Computed values

PET-OMat-S (machine-learned potential) predicts that FeRu (R-3m) (remark: not the ground state) has an enthalpy of formation of 0.17 eV/atom.

GGA-PBEsol predicts that K3SbCl6 (Fm-3m) has an enthalpy of formation of -1.51 eV/atom.

GGA-PBEsol gives TiAl2NbCo8 (R3m) an enthalpy of formation of -0.25 eV/atom.

PET-OMat-S (machine-learned potential) gives Ca4SiIBr3 (P-43m) an enthalpy of formation of -1.24 eV/atom.

GGA-PBE predicts that Pd2Au3Cu2Si3 (P2/m) (remark: doubtful: it includes the strain energy of another functional's geometry) has an enthalpy of formation of -0.10 eV/atom.

optB88-vdW predicts that SnGeSb2Te5 (R3m) has an enthalpy of formation of -0.15 eV/atom.

optB88-vdW predicts that PtSeTe (P-3m1) (P-3m1 order with 25% unlike pairs) (remark: doubtful: it includes the strain energy of another functional's geometry) has an enthalpy of formation of -0.33 eV/atom.

DFT-LDA gives PbVO3 (P4mm) (spins ferromagnetic) (remark: doubtful: it includes the strain energy of another functional's geometry) an enthalpy of formation of -2.07 eV/atom.

r²SCAN predicts that BaCaSn2O6 (P4/mmm) (remark: doubtful: it includes the strain energy of another functional's geometry) has an enthalpy of formation of -2.45 eV/atom.

MACE-MPA-0 (machine-learned potential) gives Ba4Te3Se (Pm-3m) an enthalpy of formation of -1.85 eV/atom.

GGA-PBE predicts that a sheet of tungsten diselenide has an enthalpy of formation of -0.56 eV/atom.

GGA-PBE predicts that DyNi2Ga3 (P6/mmm) has an enthalpy of formation of -0.56 eV/atom.

PW91 predicts that Pt2NiCu9 (P4/mmm) has an enthalpy of formation of -0.08 eV/atom.

r²SCAN predicts that FeHg13 (C2/m) (remark: doubtful: it includes the strain energy of another functional's geometry) has an enthalpy of formation of 0.11 eV/atom.

PBE+U predicts that MnNiVO4 (Cmcm) has an enthalpy of formation of -1.82 eV/atom.

GGA-PBE gives ScBSb2 (Cm) an enthalpy of formation of -0.17 eV/atom.

PBEsol+D3(BJ) gives In4TeSe2S (P3m1) an enthalpy of formation of -0.40 eV/atom.

GGA-PBE predicts that TiWRu2 (P4/mmm) (remark: doubtful: it includes the strain energy of another functional's geometry) has an enthalpy of formation of -0.26 eV/atom.

SevenNet-0 (machine-learned potential) gives HfRhGe (P-62m) an enthalpy of formation of -0.89 eV/atom.

GGA-PBE gives Nb9Co4Ge (I4/mcm) an enthalpy of formation of -0.18 eV/atom.

PET-OMat-S (machine-learned potential) predicts that CuCo3 (R-3m) has an enthalpy of formation of 0.07 eV/atom.

GGA-PBEsol predicts that NbMoC2 (P4/mmm) has an enthalpy of formation of -0.28 eV/atom.

Experimentally, Rb2S (Fm-3m) has a formation enthalpy of -83.2 kcal/mol (298 K). SevenNet-l3i5+D3(BJ) (machine-learned potential) gives cubic rubidium sulphide an enthalpy of formation of -1.13 eV/atom.

GGA-PBE gives Gd3InN (Pm-3m) an enthalpy of formation of -0.96 eV/atom.